Task: estimate the HSE06 ΔSCF on r²SCAN+rVV10 geometries result for a C atom (in C8H20N2OTa; bonded to 3 H and C; C-C 1.53 Å; one of 3 alike) of the adsorbed product of the step O-Ta(NtBu)(NEt2)2* + H2O → O-Ta(NtBu)(NEt2)(OH)* + HNEt2 (earlier: Ta(NtBu)(NEt2)3 binds at O-H and loses NEt2 as HNEt2) on OH-terminated m-HfO2(-111) (terminal OH: 2.3 nm⁻², bridging OH: 2.3 nm⁻²) (θ = 0.76 nm⁻²) (remark: not checked against measurements; the product may have lower forms).
Answer: core-level C 1s binding-energy shift (relative to C bonded to 3 H and C in gaseous Ta(NtBu)(NEt2)3, C-C 1.53 Å) -0.17 eV